DFT-PBEsol run on Sn3Ge2Si7 in Cm, Al substituting for Sn (next to 3 Si and 1 Sn), 11.1% Al finished: average DOS within approximately ±0.4 eV of the Fermi level = 0.083 states/eV per atom